DFT results

Ga-doped ZnSe (F-43m, 6.9×10²⁰ cm⁻³, 3.12% of Zn sites substituted), periodic neutral impurities, r2SCAN lattice of the undoped host, spin-orbit coupling neglected by r2SCAN (remark: not checked against measurements; its carriers are neither clearly free nor bound) -> mean energy of the majority-spin Ga s level in the conduction band (above the valence band edge) 2.15 eV, bottom of the majority-spin Ga s level in the conduction band (above the valence band edge) 1.99 eV, top of the majority-spin Ga s level in the conduction band (above the valence band edge) 2.22 eV, filling of the majority-spin Ga s level in the conduction band 88 %, share on Ga of the majority-spin Ga s level in the conduction band 34 %